| formula | symmetry | method | computed energy gap [eV] |
|---|---|---|---|
| orthorhombic Au₂KCs | Pmmn | HSE06 | 0.21 |